Simulation summary

HISS run on interstitial O in amorphous In-Ga-Zn oxide (In:Ga:Zn = 3:1:1), at a site where it rests at charge 0 as a peroxide ion, with O bonded to In at 2.23 Å, In at 2.26 Å, and O bonded to In at 2.08 Å, Ga at 2.14 Å, Fermi level at the conduction band minimum, against ½O2 (remark: a learned potential made the glass; not checked against measurements, and a related check on crystals missed; a single hole may be bound too weakly; one site in one model) finished: E^f (q = -1) = 0.38 eV